{"formula": "a-Si₃N₄ surface bearing 4.3 NH₂ groups and 4.3 NH groups per nm²", "case": "reaction [C2H3O2]* + Mo(NMe2)4 → NMe2* + [C2H3O2]Mo(NMe2)3 (Mo(NMe2)4 = tetrakis(dimethylamido)molybdenum) at a full inhibitor layer of acetic acid (bound by AcOH + NH2* → C2H3O2* + NH3; 4.3 per nm²), cell footprint 1.16 nm², gas pressure set to 10 Pa", "xc": "transition-state theory on r2SCAN+rVV10", "remark": "not checked against measurements; its edge-sharing tetrahedra may be unusually reactive; one patch of a glass that a learned potential made; the slab has a lower form; with estimated vibrations", "base-10 logarithm of the per-site net rate in s⁻¹ at 150 °C, assuming no competing reactions": -23.6, "base-10 logarithm of the per-site net rate in s⁻¹ at 250 °C, assuming no competing reactions": -19.6, "base-10 logarithm of the per-site net rate in s⁻¹ at 350 °C, assuming no competing reactions": -16.9}
{"formula": "amorphous SiO₂ with 4.1 OH per 100 Å² of surface", "case": "reaction O-[C3H9Si]* + Ru(acac)3 → O-Ru(acac)2* + [C3H9Si]acac (Ru(acac)3 = tris(acetylacetonato)ruthenium) at a full inhibitor layer of (dimethylamino)trimethylsilane (bound by SiMe3(NMe2) + H* → SiC3H9* + C2H7N; 2.8 per nm²), less one molecule per cell,, cell footprint 1.45 nm², gas pressure set to 10 Pa", "xc": "transition-state theory on r2SCAN+rVV10", "remark": "not checked against measurements; a higher saddle may lie on the way; crowded by its periodic images; one patch of a glass that a learned potential made; the slab has a lower form; with estimated vibrations", "base-10 logarithm of the per-site net rate in s⁻¹ at 150 °C, assuming no competing reactions": -37.0, "base-10 logarithm of the per-site net rate in s⁻¹ at 250 °C, assuming no competing reactions": -30.9, "base-10 logarithm of the per-site net rate in s⁻¹ at 350 °C, assuming no competing reactions": -26.7}
{"formula": "clean TiN(100) surface", "case": "reaction [C4H9S]* + Ru(C6H6)(chd) → [C4H9S]Ru(C6H6)* + chd (Ru(C6H6)(chd) = (benzene)(1,3-cyclohexadiene)ruthenium) at a full inhibitor layer of butanethiol (bound by BuSH → C4H9S* + ½ H2; 5.6 per nm²), less one molecule per cell,, cell footprint 1.78 nm², gas pressure set to 10 Pa", "xc": "transition-state theory on rev-vdW-DF2//r2SCAN+rVV10", "remark": "not checked against measurements; a higher saddle may lie on the way; from a constrained structure, not a true saddle; the reference layer relaxed to a lower form; with estimated vibrations", "base-10 logarithm of the per-site net rate in s⁻¹ at 150 °C, assuming no competing reactions": -47.1, "base-10 logarithm of the per-site net rate in s⁻¹ at 250 °C, assuming no competing reactions": -38.3, "base-10 logarithm of the per-site net rate in s⁻¹ at 350 °C, assuming no competing reactions": -32.3}
{"formula": "amorphous HfO₂ with 6.7 OH per 100 Å² of surface", "case": "reaction Ta(NMe2)5 → Ta(NMe2)4* + NMe2* (with one of the surface's OH pulled off it and onto the Ta, so that the unit has no bond to the surface; Ta(NMe2)5 = pentakis(dimethylamido)tantalum), cell footprint 1.19 nm², gas pressure set to 10 Pa", "xc": "transition-state theory on ωB97M-V//r2SCAN+rVV10", "remark": "r2SCAN+rVV10 missed its lab check on sticking probabilities; a lower, reacted state exists; a product has no bond to the surface, and might desorb; crowded by its periodic images; one patch of a glass that a learned potential made; the product can fall back, so it assumes a further step that takes 1 s; with estimated vibrations", "base-10 logarithm of the per-site net rate in s⁻¹ at 150 °C, assuming no competing reactions": -5.4, "base-10 logarithm of the per-site net rate in s⁻¹ at 250 °C, assuming no competing reactions": -7.5, "base-10 logarithm of the per-site net rate in s⁻¹ at 350 °C, assuming no competing reactions": -8.9, "base-10 logarithm of the per-site net rate in s⁻¹ at 450 °C, assuming no competing reactions": -9.9}